| compound | space group | theory | density of states within about 0.2 eV of the Fermi level [states/eV per atom] |
|---|---|---|---|
| Zn2SeTe | C2/m | rev-vdW-DF2 | 0.276 |